Relaxed structures from a DFT study of these cases:
- C on O's site with added H near the interface of amorphous HfO2 on amorphous InGaZnO4
- C on O's site near the interface of amorphous HfO2 on amorphous InGaZnO4

They can include metastable forms and reference structures, such as a clean host or a free molecule. Learned potentials proposed many of the starting structures, and made any amorphous part.

A periodic cell (CGa20HHf40In20O159Zn20, charge +1), relaxed in r2SCAN:
261
Lattice="11 0 0 0 11 0 0 0 26.3517" pbc="T T T"
O 7.861 1.062 0.056
O 6.051 8.425 0.097
In 1.733 9.343 0.207
O 4.389 5.734 0.434
O 5.178 0.112 0.468
Ga 0.898 4.366 0.704
O 3.437 8.291 0.669
In 9.523 2.2 0.858
O 10.404 5.631 0.87
Zn 5.245 2.051 0.987
O 0.207 8.003 1.106
O 7.636 9.796 1.53
O 7.2 5.46 1.642
Zn 6.985 7.527 1.567
In 4.828 9.596 1.821
In 9.715 9.634 1.811
O 0.769 10.343 1.813
In 1.911 1.077 1.901
O 0.788 2.882 1.978
O 1.863 5.398 1.979
Zn 7.268 0.623 2.063
O 3.68 2.184 2.201
Ga 9.011 5.524 2.195
In 3.639 6.635 2.195
O 8.787 7.471 2.307
O 6.605 2.454 2.385
Ga 0.661 6.8 2.446
O 9.251 0.912 2.618
O 9.228 3.684 2.612
Zn 6.197 4.273 2.84
O 5.37 7.777 2.774
Zn 2.963 3.807 2.894
O 3.205 10.47 2.866
O 1.974 7.865 3.135
O 5.862 10.865 3.398
O 4.53 4.915 3.468
O 10.481 5.931 3.605
Ga 1.571 9.656 3.562
Zn 4.256 0.97 3.713
Zn 8.123 2.508 3.828
In 0.115 3.865 3.765
O 10.34 9.383 3.857
O 1.23 0.677 4.08
In 9.119 7.615 4.433
O 7.61 5.963 4.494
In 10.188 0.445 4.552
O 2.002 4.01 4.593
In 5.767 7.15 4.718
O 3.654 6.825 4.938
Ga 6.83 10.383 4.852
O 6.825 3.253 5.119
O 7.265 8.642 5.107
O 8.169 0.675 5.221
O 10.186 2.686 5.182
O 3.757 1.783 5.39
O 1.977 9.46 5.456
In 3.656 4.808 5.554
Ga 7.267 4.835 5.918
In 2.023 0.706 6.072
Zn 5.441 2.184 6.089
Ga 2.933 8.02 6.084
O 5.965 0.103 6.332
O 5.627 5.619 6.333
C 10.014 7.568 6.428
O 10.963 10.901 6.49
O 4.662 8.502 6.717
Zn 0.326 8.969 6.71
Ga 10.645 3.065 6.923
H 7.428 8.195 6.951
Ga 7.745 1.017 7.06
O 1.795 7.397 7.374
O 0.074 4.757 7.474
O 8.267 4.941 7.49
Ga 4.84 10.171 7.457
O 1.027 1.991 7.612
O 3.328 4.538 7.601
Ga 9.761 6.071 7.622
O 6.459 2.242 7.745
Zn 5.461 6.995 7.71
O 3.12 10.792 7.704
O 9.194 2.208 7.759
O 7.331 7.759 7.829
Zn 1.753 5.602 8.081
O 8.47 10.642 8.054
In 10.4 0.455 8.457
O 0.576 9.57 8.818
In 7.81 3.447 8.96
O 5.707 10.421 9.045
Zn 2.027 2.319 9.175
Ga 2.35 10.037 9.231
Ga 4.229 4.55 9.278
O 4.648 6.483 9.323
In 7.542 9.281 9.267
Zn 5.491 1.404 9.446
O 10.217 6.669 9.371
O 3.934 2.699 9.579
O 6.109 4.478 10.047
Ga 10.875 8.342 10.032
O 3.583 8.906 9.98
O 2.455 5.417 10.097
O 2.12 0.481 10.296
O 7.16 1.959 10.315
O 10.085 0.944 10.429
O 9.02 3.952 10.635
Ga 3.114 7.166 10.565
O 9.237 9.041 10.57
Ga 9.641 5.67 10.809
In 6.233 6.492 10.829
O 1.32 2.784 10.939
O 6.41 8.637 10.92
O 1.351 7.898 11.073
Ga 4.894 9.822 11.052
O 5.029 0.648 11.289
In 8.318 0.664 11.398
Zn 0.633 0.57 11.579
In 3.368 1.825 11.578
Ga 1.705 4.423 11.631
O 8.187 6.467 11.577
Zn 6.756 3.32 11.748
O 0.025 5.235 11.918
O 4.424 6.733 11.942
O 3.457 3.897 12.183
In 9.9 3.213 12.465
O 0.176 9.889 12.541
In 8.646 8.46 12.562
O 4.271 9.423 12.768
O 7.928 2.164 12.917
Ga 4.375 5.216 12.961
Ga 1.031 8.296 12.965
O 7.912 10.457 12.982
O 6.155 4.595 13.104
O 10.771 1.513 13.191
O 2.599 0.976 13.308
O 10.374 7.454 13.388
O 2.003 6.665 13.451
O 1.129 3.878 13.6
Zn 5.559 8.353 13.57
Zn 7.774 5.787 13.757
O 7.223 7.613 13.777
O 9.378 4.591 13.979
Zn 10.323 10.695 14.003
Zn 3.28 10.307 14.143
Hf 0.223 5.696 14.151
Hf 1.423 2.097 14.482
Hf 7.39 0.949 14.617
O 1.846 8.856 14.704
O 4.244 5.505 14.777
O 5.63 2.251 15.053
Hf 2.98 7.143 15.278
O 4.708 8.223 15.344
O 8.951 10.864 15.349
Hf 5.67 4.223 15.421
O 0.651 0.302 15.51
O 8.393 2.337 15.727
O 7.345 5.188 15.669
O 6.066 10.816 15.719
O 2.865 2.614 15.841
O 1.638 5.656 15.83
O 0.057 2.775 15.924
O 10.182 5.995 15.919
O 3.322 10.736 16.045
Hf 9.186 4.24 16.207
Hf 4.51 1.253 16.523
Hf 9.966 1.144 16.568
Hf 1.302 9.734 16.723
Hf 5.849 9.037 16.81
O 7.517 8.027 16.917
O 2.393 7.861 17.128
O 10.799 8.253 17.117
O 5.381 4.272 17.34
Hf 1.761 3.35 17.488
Hf 0.585 6.405 17.451
O 10.881 4.327 17.653
O 10.476 10.597 17.806
O 5.091 7.405 17.92
O 5.846 1.466 18.025
O 8.302 4.606 17.963
Hf 9.038 8.745 18.133
Hf 6.751 6.103 18.159
O 9.324 1.974 18.295
O 3.465 2.274 18.256
O 2.242 10.268 18.349
O 5.088 9.928 18.526
O 7.941 10.389 18.528
O 2.108 5.144 18.55
O 1.021 1.983 18.665
Hf 3.54 8.498 19.019
Hf 5.211 3.208 19.154
O 8.119 7.182 19.201
Hf 9.826 3.77 19.311
O 10.584 6.131 19.316
Hf 9.678 0.408 19.639
Hf 6.31 0.255 19.741
Hf 2.558 0.842 19.684
O 5.845 5.284 19.702
O 1.661 7.772 19.679
O 9.98 8.961 19.96
O 6.841 2.498 20.156
O 4.558 1.278 20.365
Hf 1.384 5.767 20.374
O 8.638 4.776 20.545
O 0.52 0.171 20.607
O 2.997 9.925 20.608
O 0.422 4.036 20.72
O 4.264 7.595 20.656
O 9.697 2.192 20.755
O 4.157 3.834 20.784
O 8.108 0.165 20.9
Hf 9.259 6.689 20.92
Hf 0.795 9.125 21.035
O 2.271 2.002 21.376
O 5.982 9.931 21.436
Hf 4.675 5.722 21.587
Hf 7.518 3.547 21.729
O 0.164 7.032 21.743
O 7.902 7.836 21.848
Hf 0.383 2.237 21.867
O 2.55 5.934 21.983
Hf 4.12 2.34 22.316
O 6.517 5.215 22.282
Hf 4.181 9.231 22.253
Hf 7.896 9.785 22.383
O 2.083 8.694 22.595
O 10.068 9.564 22.556
O 4.026 0.23 22.831
O 6.154 2.42 22.869
O 8.966 5.669 22.863
O 5.089 7.401 23.09
O 8.702 2.919 23.245
O 4.157 4.299 23.204
O 0.619 0.822 23.444
Hf 1.538 6.969 23.446
O 0.404 3.405 23.509
Hf 7.252 6.739 23.556
O 8.511 0.14 23.995
O 7.263 8.775 24.11
O 3.265 2.131 24.284
Hf 9.704 4.428 24.332
Hf 10.395 10.436 24.356
O 3.947 9.277 24.511
O 6.116 0.311 24.56
Hf 7.31 1.994 24.565
O 0.098 6.034 24.588
O 2.955 6.347 24.7
Hf 4.12 0.254 24.859
O 5.891 5.848 24.873
O 0.61 8.646 24.867
Hf 1.206 2.077 24.997
Hf 4.015 4.365 25.171
O 8.486 6.362 25.266
Hf 4.581 7.431 25.311
O 8.266 3.595 25.618
O 5.584 3.079 25.718
Hf 10.159 7.293 25.849
Hf 7.265 10.036 25.784
O 10.777 0.833 25.902
O 10.765 3.372 25.917
O 9.3 9.276 25.895
O 2.279 3.698 26.003
O 2.379 0.414 26.099
Zn 6.88 4.841 26.203

A periodic cell (CGa20HHf40In20O159Zn20, charge +1), relaxed in r2SCAN:
261
Lattice="11 0 0 0 11 0 0 0 26.3517" pbc="T T T"
O 7.851 1.065 0.06
O 6.054 8.428 0.094
In 1.743 9.343 0.191
O 4.402 5.734 0.444
O 5.179 0.108 0.46
Ga 0.909 4.376 0.696
O 3.439 8.289 0.68
In 9.522 2.208 0.844
O 10.41 5.634 0.872
Zn 5.253 2.041 0.977
O 0.227 8.004 1.098
O 7.64 9.791 1.53
O 7.223 5.489 1.628
Zn 7.01 7.571 1.582
In 4.825 9.599 1.822
In 9.724 9.644 1.801
O 0.777 10.346 1.8
In 1.918 1.077 1.889
O 0.811 2.895 1.979
O 1.874 5.409 1.971
Zn 7.279 0.629 2.055
O 3.688 2.179 2.188
Ga 9.025 5.532 2.207
In 3.65 6.637 2.21
O 8.817 7.483 2.305
O 6.6 2.463 2.401
Ga 0.669 6.804 2.442
O 9.263 0.903 2.592
O 9.229 3.683 2.614
Zn 6.166 4.296 2.726
O 5.381 7.779 2.774
Zn 2.947 3.8 2.869
O 3.204 10.47 2.875
O 1.97 7.867 3.162
O 4.53 4.88 3.447
O 5.864 10.884 3.376
O 10.493 5.928 3.603
Ga 1.553 9.664 3.551
Zn 4.26 0.981 3.708
Zn 8.098 2.545 3.83
In 0.121 3.865 3.763
O 10.372 9.397 3.851
O 1.237 0.686 4.08
In 9.143 7.631 4.435
In 10.189 0.465 4.53
O 7.647 5.97 4.497
O 2.008 4.006 4.586
In 5.807 7.184 4.728
Ga 6.849 10.388 4.816
O 3.687 6.8 4.894
O 7.299 8.658 5.014
O 8.176 0.68 5.207
O 10.198 2.682 5.18
O 6.878 3.24 5.206
O 3.768 1.794 5.39
In 3.683 4.779 5.525
O 1.969 9.463 5.456
Ga 7.292 4.86 5.919
Ga 2.903 7.985 6.004
In 2.036 0.707 6.069
Zn 5.447 2.183 6.106
O 5.967 0.095 6.296
O 5.651 5.647 6.325
C 10.086 7.554 6.409
O 10.952 10.918 6.478
O 4.647 8.489 6.671
Zn 0.324 9.003 6.675
Ga 10.664 3.003 6.923
Ga 7.741 0.981 7.05
O 1.778 7.29 7.273
Ga 4.845 10.158 7.418
O 0.125 4.677 7.496
O 8.266 5.076 7.537
O 1.039 1.95 7.631
O 3.382 4.493 7.579
Ga 9.917 6.043 7.601
Zn 5.229 6.957 7.699
O 3.13 10.779 7.697
O 6.461 2.2 7.765
O 9.18 2.193 7.755
O 8.471 10.569 8.014
Zn 1.812 5.541 8.096
H 7.601 6.614 8.197
In 10.392 0.411 8.458
O 7.041 7.315 8.592
O 0.6 9.537 8.794
In 7.801 3.44 8.947
O 5.728 10.376 8.995
Zn 2.014 2.275 9.209
Ga 2.371 10.021 9.234
Ga 4.221 4.495 9.298
O 4.487 6.431 9.332
In 7.539 9.267 9.29
Zn 5.496 1.357 9.447
O 10.222 6.654 9.37
O 3.929 2.656 9.588
O 6.101 4.489 10.004
Ga 10.884 8.33 10.029
O 3.592 8.88 9.986
O 2.374 5.367 10.113
O 2.127 0.455 10.303
O 7.149 1.958 10.322
O 10.075 0.917 10.415
O 8.98 3.952 10.641
Ga 3.087 7.123 10.583
O 9.247 9.023 10.565
In 6.252 6.566 10.657
Ga 9.611 5.671 10.818
O 1.317 2.737 10.976
O 6.425 8.712 11.012
O 1.349 7.891 11.075
Ga 4.863 9.793 11.102
O 5.026 0.613 11.277
In 8.311 0.671 11.409
Zn 0.63 0.587 11.582
In 3.384 1.812 11.596
O 8.153 6.459 11.587
Zn 6.782 3.352 11.731
Ga 1.685 4.39 11.656
O 10.988 5.203 11.926
O 4.47 6.729 11.913
O 3.474 3.896 12.159
In 9.876 3.221 12.488
O 0.198 9.908 12.55
In 8.61 8.448 12.559
O 4.218 9.387 12.794
O 7.926 2.166 12.923
Ga 4.42 5.21 12.925
Ga 1.024 8.306 12.97
O 7.98 10.469 13.01
O 6.171 4.554 13.132
O 10.762 1.521 13.199
O 2.614 0.978 13.325
O 1.991 6.673 13.444
O 10.365 7.457 13.373
Zn 5.527 8.29 13.546
O 1.141 3.887 13.601
Zn 7.75 5.791 13.751
O 7.216 7.622 13.819
O 9.365 4.6 13.996
Zn 10.29 10.696 13.994
Hf 0.212 5.706 14.15
Zn 3.266 10.3 14.167
Hf 1.42 2.096 14.484
Hf 7.397 0.957 14.636
O 4.242 5.506 14.745
O 1.829 8.849 14.722
O 5.634 2.251 15.063
Hf 2.972 7.134 15.271
O 4.697 8.214 15.342
Hf 5.66 4.226 15.417
O 8.951 10.87 15.379
O 0.651 0.304 15.514
O 8.401 2.346 15.734
O 7.332 5.198 15.686
O 6.065 10.819 15.721
O 2.865 2.613 15.842
O 1.633 5.652 15.828
O 0.064 2.783 15.924
O 10.181 6.005 15.923
O 3.322 10.731 16.061
Hf 9.179 4.253 16.213
Hf 4.509 1.254 16.527
Hf 9.978 1.151 16.578
Hf 1.295 9.731 16.725
Hf 5.839 9.035 16.796
O 7.513 8.037 16.921
O 2.39 7.854 17.129
O 10.795 8.255 17.126
O 5.364 4.273 17.339
Hf 1.759 3.351 17.485
Hf 0.588 6.408 17.454
O 10.878 4.331 17.653
O 10.474 10.6 17.818
O 5.086 7.404 17.918
O 5.845 1.468 18.026
O 8.299 4.61 17.972
Hf 9.033 8.75 18.136
Hf 6.747 6.105 18.152
O 9.324 1.982 18.301
O 3.461 2.272 18.257
O 2.237 10.259 18.354
O 5.088 9.927 18.521
O 7.947 10.398 18.544
O 2.108 5.142 18.551
O 1.018 1.977 18.657
Hf 3.54 8.496 19.014
Hf 5.207 3.21 19.151
O 8.117 7.181 19.197
Hf 9.827 3.782 19.315
O 10.586 6.124 19.32
Hf 9.669 0.42 19.642
Hf 6.307 0.255 19.741
Hf 2.555 0.84 19.679
O 5.845 5.283 19.7
O 1.662 7.769 19.679
O 9.977 8.935 19.969
O 6.838 2.5 20.152
O 4.555 1.278 20.364
Hf 1.388 5.765 20.376
O 0.512 0.17 20.608
O 8.643 4.785 20.556
O 2.995 9.924 20.608
O 0.429 4.032 20.72
O 4.263 7.595 20.655
O 9.69 2.201 20.761
O 4.154 3.836 20.784
O 8.104 0.175 20.909
Hf 9.262 6.705 20.916
Hf 0.796 9.123 21.031
O 2.27 1.997 21.373
O 5.98 9.931 21.434
Hf 4.677 5.722 21.584
Hf 7.516 3.546 21.721
O 0.169 7.032 21.746
O 7.894 7.842 21.845
Hf 0.383 2.234 21.863
O 2.554 5.934 21.986
Hf 4.18 9.229 22.248
Hf 4.119 2.34 22.312
O 6.52 5.217 22.28
Hf 7.893 9.791 22.384
O 2.083 8.694 22.594
O 10.063 9.566 22.557
O 4.026 0.226 22.828
O 6.152 2.42 22.865
O 8.972 5.687 22.872
O 5.092 7.405 23.09
O 8.694 2.929 23.248
O 4.162 4.299 23.206
O 0.62 0.823 23.443
Hf 1.542 6.969 23.446
O 0.403 3.405 23.505
Hf 7.252 6.745 23.548
O 8.511 0.144 24.001
O 7.268 8.776 24.112
O 3.263 2.128 24.277
Hf 9.711 4.428 24.324
Hf 10.394 10.44 24.354
O 3.939 9.275 24.517
O 6.117 0.309 24.553
Hf 7.3 2.002 24.565
O 0.102 6.035 24.592
O 2.959 6.349 24.706
Hf 4.121 0.254 24.852
O 5.888 5.848 24.867
O 0.608 8.647 24.863
Hf 1.211 2.081 24.992
Hf 4.032 4.367 25.173
O 8.481 6.361 25.275
Hf 4.582 7.433 25.317
O 8.279 3.591 25.625
O 5.593 3.069 25.709
Hf 7.264 10.038 25.781
O 10.776 0.842 25.899
O 10.776 3.38 25.915
Hf 10.162 7.294 25.852
O 9.304 9.278 25.898
O 2.292 3.7 26.001
O 2.381 0.416 26.094
Zn 6.937 4.893 26.176

A periodic cell (CGa20HHf40In20O159Zn20, charge +2, net moment 1 μB), relaxed in r2SCAN:
261
Lattice="11 0 0 0 11 0 0 0 26.3517" pbc="T T T"
O 7.831 1.041 0.036
O 6.026 8.397 0.091
In 1.743 9.348 0.196
O 5.177 0.095 0.439
O 4.361 5.724 0.457
Ga 0.934 4.4 0.695
O 3.418 8.251 0.725
In 9.466 2.22 0.827
O 10.43 5.66 0.904
Zn 5.274 2.039 0.98
O 0.196 8.049 1.081
O 7.619 9.785 1.527
Zn 7.006 7.545 1.571
O 7.193 5.452 1.682
In 4.841 9.603 1.816
In 9.721 9.686 1.784
O 0.783 10.373 1.791
In 1.929 1.097 1.896
O 1.947 5.505 1.88
O 0.935 2.984 2.031
Zn 7.281 0.616 2.065
O 3.72 2.173 2.192
Ga 9.012 5.533 2.236
O 6.671 2.464 2.332
O 8.807 7.481 2.292
Ga 0.637 6.806 2.383
In 3.611 6.73 2.466
O 9.278 0.898 2.577
O 9.261 3.68 2.612
O 5.416 7.807 2.801
Zn 2.931 3.796 2.854
Zn 6.194 4.24 2.891
O 3.209 10.464 2.855
O 1.887 7.884 3.185
O 4.507 4.893 3.435
O 5.865 10.887 3.389
O 10.492 5.948 3.599
Ga 1.546 9.693 3.553
Zn 4.245 0.965 3.719
Zn 8.136 2.521 3.832
In 0.124 3.89 3.797
O 10.357 9.424 3.835
O 1.235 0.704 4.069
In 9.185 7.674 4.42
O 7.69 6.032 4.535
In 10.195 0.474 4.556
O 2.018 4.104 4.574
O 3.712 6.867 4.837
In 5.861 7.248 4.769
Ga 6.854 10.435 4.838
O 6.777 3.336 5.04
O 7.354 8.716 5.092
O 8.169 0.754 5.197
O 10.196 2.698 5.194
O 3.755 1.804 5.381
O 2.026 9.5 5.428
In 3.701 4.83 5.524
Ga 7.287 4.867 5.915
Ga 2.972 8.043 6.011
In 2.036 0.707 6.071
Zn 5.442 2.211 6.078
O 5.973 0.13 6.315
O 5.648 5.677 6.302
C 10.046 7.547 6.437
O 10.969 10.871 6.472
O 4.71 8.508 6.65
Zn 0.411 8.942 6.7
Ga 10.654 3.058 6.945
H 7.5 8.156 7.028
Ga 7.75 1.029 7.066
O 1.847 7.41 7.307
Ga 4.86 10.173 7.435
O 0.097 4.74 7.502
O 8.286 4.927 7.481
O 1.036 1.968 7.604
O 3.374 4.577 7.57
Ga 9.782 6.057 7.625
O 6.471 2.274 7.715
Zn 5.442 7.007 7.726
O 3.134 10.771 7.692
O 9.204 2.197 7.768
O 7.302 7.744 7.894
Zn 1.778 5.614 8.046
O 8.467 10.626 8.022
In 10.401 0.421 8.44
O 0.59 9.54 8.802
In 7.815 3.449 8.965
O 5.712 10.43 9.025
Zn 2.018 2.3 9.178
Ga 2.362 10.028 9.225
Ga 4.231 4.549 9.277
O 4.648 6.484 9.333
In 7.543 9.298 9.283
Zn 5.485 1.405 9.442
O 10.227 6.665 9.372
O 3.93 2.698 9.561
Ga 10.88 8.337 10.041
O 3.591 8.899 9.98
O 6.11 4.477 10.052
O 2.455 5.416 10.079
O 2.117 0.471 10.286
O 7.158 1.95 10.302
O 10.091 0.917 10.41
O 9.019 3.949 10.642
Ga 3.116 7.161 10.573
O 9.243 9.039 10.573
Ga 9.641 5.668 10.81
In 6.237 6.499 10.828
O 1.32 2.775 10.939
O 6.408 8.649 10.932
O 1.356 7.893 11.081
Ga 4.886 9.819 11.066
O 5.021 0.645 11.282
In 8.328 0.672 11.398
Zn 0.63 0.554 11.575
In 3.362 1.823 11.576
Ga 1.701 4.421 11.615
O 8.188 6.466 11.579
Zn 6.757 3.321 11.746
O 0.026 5.231 11.919
O 4.428 6.729 11.948
O 3.453 3.898 12.171
In 9.9 3.215 12.476
O 0.18 9.881 12.549
In 8.646 8.456 12.565
O 4.263 9.415 12.777
O 7.922 2.164 12.915
Ga 4.374 5.207 12.961
Ga 1.029 8.286 12.973
O 7.934 10.461 12.986
O 6.154 4.585 13.118
O 10.76 1.501 13.185
O 2.594 0.967 13.304
O 10.372 7.444 13.394
O 2.002 6.655 13.461
O 1.119 3.866 13.599
Zn 5.55 8.338 13.573
Zn 7.772 5.787 13.765
O 7.22 7.612 13.782
O 9.373 4.588 13.989
Zn 10.303 10.687 13.998
Zn 3.267 10.299 14.144
Hf 0.222 5.686 14.155
Hf 1.413 2.084 14.477
Hf 7.388 0.943 14.618
O 1.84 8.842 14.718
O 4.239 5.489 14.78
O 5.628 2.244 15.058
Hf 2.977 7.125 15.286
Hf 5.673 4.216 15.418
O 4.705 8.204 15.353
O 8.943 10.857 15.359
O 0.642 0.29 15.514
O 8.392 2.332 15.729
O 7.344 5.187 15.683
O 6.061 10.805 15.721
O 2.858 2.598 15.837
O 1.636 5.636 15.841
O 0.055 2.768 15.928
O 10.182 5.984 15.929
O 3.314 10.721 16.049
Hf 9.181 4.234 16.215
Hf 4.502 1.24 16.515
Hf 9.964 1.136 16.571
Hf 1.292 9.717 16.717
Hf 5.842 9.028 16.809
O 7.506 8.005 16.932
O 2.387 7.843 17.137
O 10.793 8.24 17.128
O 5.383 4.285 17.345
Hf 1.751 3.337 17.479
Hf 0.581 6.39 17.456
O 10.872 4.313 17.665
O 10.459 10.583 17.817
O 5.08 7.397 17.935
O 5.839 1.457 18.023
O 8.297 4.603 17.98
Hf 9.031 8.732 18.138
O 3.46 2.263 18.249
Hf 6.747 6.1 18.156
O 9.316 1.972 18.297
O 2.233 10.24 18.352
O 5.076 9.919 18.528
O 7.93 10.374 18.534
O 1.017 1.954 18.648
O 2.099 5.127 18.559
Hf 3.53 8.484 19.016
Hf 5.208 3.201 19.133
O 8.108 7.174 19.215
Hf 9.81 3.773 19.321
O 10.576 6.11 19.332
Hf 9.66 0.409 19.633
Hf 6.299 0.241 19.731
Hf 2.541 0.828 19.66
O 5.859 5.278 19.728
O 1.66 7.752 19.692
O 9.966 8.91 19.978
O 6.83 2.497 20.151
O 4.545 1.264 20.361
Hf 1.375 5.744 20.379
O 0.5 0.155 20.607
O 8.639 4.782 20.584
O 2.982 9.912 20.613
O 0.417 4.014 20.732
O 4.269 7.599 20.678
O 9.686 2.182 20.755
O 4.138 3.831 20.751
O 8.092 0.155 20.898
Hf 9.25 6.704 20.928
Hf 0.789 9.11 21.033
O 2.256 1.983 21.36
O 5.964 9.924 21.445
Hf 4.666 5.711 21.559
Hf 7.482 3.555 21.722
O 0.157 7.015 21.761
Hf 0.37 2.213 21.859
O 7.865 7.817 21.879
O 2.547 5.935 21.988
Hf 4.161 9.226 22.245
Hf 4.108 2.31 22.266
O 6.483 5.215 22.344
Hf 7.879 9.786 22.384
O 2.071 8.678 22.602
O 10.048 9.553 22.56
O 3.993 0.219 22.829
O 6.131 2.405 22.857
O 8.943 5.695 22.91
O 4.136 4.282 23.146
O 5.078 7.392 23.15
O 8.674 2.929 23.228
Hf 1.516 6.957 23.448
O 0.624 0.815 23.452
O 0.381 3.39 23.513
Hf 7.228 6.751 23.579
O 8.503 0.148 23.976
O 7.259 8.773 24.119
O 3.284 2.161 24.274
Hf 9.713 4.407 24.312
Hf 10.385 10.433 24.348
O 6.104 0.284 24.524
Hf 7.297 1.967 24.538
O 3.888 9.287 24.543
O 0.065 6.037 24.601
O 2.928 6.315 24.733
Hf 4.111 0.273 24.851
O 0.595 8.644 24.866
Hf 1.191 2.076 25.009
O 5.781 5.795 25.003
Hf 4.023 4.276 25.077
O 8.418 6.363 25.325
Hf 4.507 7.463 25.315
O 8.289 3.556 25.619
O 5.593 3.046 25.689
Hf 7.239 10.028 25.784
O 10.746 0.854 25.895
O 10.78 3.39 25.95
Hf 10.129 7.302 25.859
O 9.283 9.288 25.888
O 2.292 3.699 25.984
O 2.368 0.437 26.085
Zn 6.981 4.843 26.222
